First-principles data

- Bi2PbSnO6 (R-3): PBEsol volumetric mass density 8.585 g cm⁻³, avg. NN distance rNN 2.172 angstrom, cell length a 6.245 angstrom, c-axis lattice parameter 14.43 angstrom, ⟨d⟩ from the Bi site to its 6 NNs 2.391 angstrom
- SiC2P4 (#224): r2SCAN volumetric mass density 0.844 g cm⁻³, avg. NN distance rNN 1.705 angstrom, cell length a 8.848 angstrom, mean first-shell distance ⟨R⟩ for the P site 1.620 angstrom
- Cd3Pt4Ag (#139): r2SCAN volumetric mass density 15.16 g cm⁻³, avg. NN distance rNN 2.840 angstrom, cell length a 4.147 angstrom, c-axis lattice parameter 15.60 angstrom, ⟨d⟩ from the Ag site to its 12 NNs 2.879 angstrom
- Ta2Ti2GeSi (#99): r2SCAN volumetric mass density 9.770 g cm⁻³, avg. NN distance rNN 2.610 angstrom, cell length a 3.613 angstrom, c-axis lattice parameter 7.268 angstrom, ⟨d⟩ from the Ti site to its 8 NNs 2.595 angstrom